Computed values

MgCd5SeTe5 [Pm], S substituting for Te (site 1 of 5), 1 in 10 by optB88-vdW (remark: doubtful: the cell isn't fully relaxed) => substitution energy -0.6 eV
AsSe3Y4 [Pm-3m], phosphorus substituting for selenium, 1 in every 12 substituted by GGA-PBEsol (remark: doubtful) => substitution energy -0.1 eV